Calculated properties

Q: What does r2SCAN give for LaZr2Pt [No. 86]?
A: The magnetization M is 0.00 μB per atom.

Task: estimate the r2SCAN+rVV10 result for NaIn6Sb6 [No. 166].
Answer: magnetization M 0.00 μB per atom